Q: What does MACE-MPA-0 (machine-learned potential) give for ThFe₂Ge₂ (space group I4/mmm)?
A: The volume per atom is 16.8 A^3/atom.

Q: What does r²SCAN+D3(BJ) give for an atomically thin sheet of PtTa₂S₆ (space group C2/m) (1 layer)?
A: The ΔHf is -0.98 eV/atom.